compound, symmetry, case, theory, remark, result, lab value
NiCuAl2, No. 123, "(110) surface plane, 8.2 Å thick film", PBE, doubtful: it includes the strain energy of another functional's geometry, E_surf 1.23 J/m2, -
Sc2In2AlN5, R3m, "neutral In-on-Al antisite, 40-atom cell", PBE, doubtful, calculated largest energy gap near the Fermi level 1.012 eV, -
In2AlAs3, I-4m2, "(100) surface, 10.5 Å film", LDA, -, IP 5.14 eV, -
cubic strontium fluoride, -, "(110) surface plane, 8.2 Å thick film", r²SCAN, -, electron affinity 0.53 eV, -
Ni3P2Cl2, No. 12, "(010) surface plane, 4.7 Å thick film", PBE, -, E_surf 0.37 J/m2, -
diplatinum silicide (Pt2Si), No. 139, -, PW91, -, density of states N(E) averaged over approximately EF ± 0.2 eV 0.248 states/eV per atom; ⟨vF⟩ 10.63 10⁵ m/s, -
SnAl2GeO6, No. 146, -, SevenNet-0 (machine-learned potential), -, G_VRH 64.55 GPa; polycrystalline Young's modulus (Hill) 170.4 GPa; elastic stiffness constant C11 280.9 GPa; elastic stiffness constant C12 129.1 GPa; elastic stiffness constant C13 88.08 GPa; elastic stiffness constant C33 255.6 GPa, -
lithium hexafluoroarsenate (LiAsF6), No. 148, "F_i^0, pure-element reservoirs, 32-atom supercell", PBEsol, -, formation enthalpy 1.46 eV, -
Cs3KAg4O4, No. 44, -, PBEsol, -, electron effective mass m* 0.44 m0, -
HfWO4, No. 47, "(010) surface plane, 3.4 Å thick film", WC, -, E_surf 1.38 J/m2, -
In3GaN4, No. 160, "(11-20) surface plane, 3.4 Å thick film", HSE06, -, calculated bandgap energy 2.21 eV, -
HfZr2TiO8, No. 6, -, PBEsol, -, formation enthalpy -3.31 eV atom⁻¹, -
kesterite-type CZTSe, -, "Mn_Cu (site 1 of 2), +2.4% (001) epitaxial strain, dopant fraction 1/8", LDA, "doubtful: the moment doesn't fit the electron count, so bands are partly filled on this k-mesh", calculated energy separation between the highest filled and lowest empty states 0.000 eV, -
wurtzite indium antimonide, No. 186, "(10-10) surface plane, 4.0 Å thick film", PBEsol, -, electron affinity 3.73 eV, InSb (F-43m): electron affinity = 4.72 eV
Rh3Si2, No. 164, "O_i^0, simulation box of 30 atoms", PBEsol, -, density of states N(E) averaged over approximately EF ± 0.4 eV 0.332 states/eV per atom, -
HfNbN2, No. 187, "C_N, on 1 of 18 sublattice sites", PBEsol, -, density of states N(E) averaged over approximately EF ± 0.4 eV 0.353 states/eV per atom, -